Calculated properties

We ran r2SCAN+rVV10 on monolayer ZrSe3 on Ru(10-10) (remark: the sheet didn't stay whole) and found that its unrelaxed interfacial cleavage energy is 3.27 J m-2, its interlayer distance is 1.88 Å, its WF of the contact is 4.86 eV and its ΔE_vac on adding the sheet is 0.426 eV.

We ran r2SCAN+rVV10 with HSE06 band edges on F-43m AlAs (110) with a Fm-3m SrO (100) overlayer, lattice match 2 and found that its ΔEv (SrO relative to AlAs) is -1.42 eV and its ΔEc (SrO relative to AlAs) is 1.38 eV.

We ran r2SCAN+rVV10 on P21/c BaO2H2 (001) grown on P-3m1 CaMg2Sb2 (0001), lattice match 2 and found that its ideal work of separation (W_sep) is 0.987 J m-2, its shortest interatomic distance across the interface is 2.01 Å and its interface dipole potential step ΔV is -2.47 eV.

We ran r2SCAN+rVV10 on Pm-3m HoTl (100) grown on I4/mmm Ba2PbO4 (001) (remark: this method failed a lab check: work of separation) and found that its ideal work of separation (W_sep) is 3.44 J m-2.

When R-3m Bi3Se4 (0001) grown on Fm-3m Cu (111), lattice match 2 is calculated with r2SCAN+rVV10, the ideal work of separation (W_sep) is 1.33 J m-2, the shortest interatomic distance across the interface is 2.37 Å and the contact potential difference Φ(Bi3Se4) − Φ(Cu) is -0.121 eV.

We ran r2SCAN+rVV10 on Cmcm ZrGe2 (001) grown on Cm B4C (010), lattice match 2 and found that its shortest interatomic distance across the interface is 1.99 Å and its interface dipole potential step ΔV is 0.0229 eV.

When Pm-3m TmTl (110) grown on P2/c InNbO4 (110) is calculated with r2SCAN+rVV10 (remark: this method failed a lab check: work of separation), the ideal work of separation (W_sep) is 2.66 J m-2.

We ran r2SCAN+rVV10 on monolayer Sb2Te3 on PtTe2 and found that its unrelaxed interfacial cleavage energy is 0.281 J m-2, its interlayer distance is 3.41 Å, its WF of the contact is 4.42 eV and its ΔE_vac on adding the sheet is -0.0451 eV.

We ran HSE06+SOC on the Ga0.25In0.75P/Ga0.4375In0.5625As interface, strained to InP (001) and found that its ΔEc (Ga0.4375In0.5625As relative to Ga0.25In0.75P) is -0.375 eV, its ΔEv (Ga0.25In0.75P relative to Ga0.4375In0.5625As) is -0.362 eV, its calculated Eg(In0.75Ga0.25P) is 1.34 eV and its calculated Eg(In0.5625Ga0.4375As) is 0.601 eV.

When R3m GeTe (11-20) grown on P21/c Sr2B2O5 (001) is calculated with r2SCAN+rVV10, the ideal work of separation (W_sep) is 0.543 J m-2, the shortest interatomic distance across the interface is 2.03 Å and the interface dipole potential step ΔV is 2.44 eV.

We ran r2SCAN+rVV10 with HSE06 band edges on AlF3 (01−12) (rhombohedral trifluoride structure) with a Rh (111) overlayer and found that its ΦBn is 2.25 eV.

We ran HSE06+SOC on Zn0.5Cd0.5S0.875Se0.125/ZnSe on ZnSe(001) and found that its ΔEc (ZnSe relative to Zn0.5Cd0.5S0.875Se0.125) is 0.417 eV, its ΔEv (Zn0.5Cd0.5S0.875Se0.125 relative to ZnSe) is -0.535 eV, its calculated Eg(Zn0.5Cd0.5S0.875Se0.125) is 2.44 eV and its calculated Eg(ZnSe) is 2.32 eV.

We ran r2SCAN+rVV10 on I4/mmm Bi2O2Se (103) grown on F-43m GaAs (110) and found that its ideal work of separation (W_sep) is 0.652 J m-2, its shortest interatomic distance across the interface is 1.89 Å and its interface dipole potential step ΔV is -0.605 eV.

When the SrPd2Si2(112) surface (space group I4/mmm) is calculated with DFT (r2SCAN), the electron work function is 3.7 eV.

We ran r2SCAN+rVV10 on BL NiPSe3 and found that its normal stiffness per unit area is 52.5 GPa/nm, its interfacial shear stiffness is 11.6 GPa/nm and its interlayer gap measured between outermost atom centers is 3.43 Å.

When Pm-3m KTaO3 (110) grown on Pm-3m BaSnO3 (110), lattice match 2 is calculated with r2SCAN+rVV10, the ideal work of separation (W_sep) is 3.11 J m-2, the shortest interatomic distance across the interface is 1.98 Å and the interface dipole potential step ΔV is 0.335 eV.